DFT results

1. aq. ClO⁻ oxidation of Si(SiH3)3-SiH3 (Si-Si bond, Si cluster model), 3 additional explicit water molecules, 1 M etchant, stepwise oxidation: r2SCAN-D4/SMD//B3LYP-D4 (remark: this method missed its lab check; no saddle was found, so a constrained structure stands in for it) relative Gibbs energy of TS1 (Si-O formation, 25 °C, separated reactants taken as zero) 41.4 kJ mol⁻¹